Computed values

bcc elemental tin in Im3̄m, cubic | r2SCAN | electronic density of states near the Fermi level (within about 0.2 eV) 0.559 states/eV per atom | average vF 15.39 10⁵ m/s | energy referenced to the white-tin (A5) structure 118.1 meV/atom
cubic perovskite monostrontium ruthenate, 5 GPa | r2SCAN | electronic density of states near the Fermi level (within about 0.2 eV) 0.234 states/eV per atom | spin polarization near the Fermi level -64.67 % | maximum spin magnetic moment on a single atom 1.445 Bohr magnetons [lab value: SrRuO3 (perovskite, Pnma) at ambient pressure: ordered moment = 1.4 μB (for Ru, neutron diffraction)]
trigonal InGa₂P₂Sb in P3m1, trigonal | PBE+D3 | electronic density of states near the Fermi level (within about 0.2 eV) 0.143 states/eV per atom
cubic NiPd₂In in F4̄3m, cubic, 6 GPa | LDA | electronic density of states near the Fermi level (within about 0.2 eV) 0.503 states/eV per atom | average vF 5.302 10⁵ m/s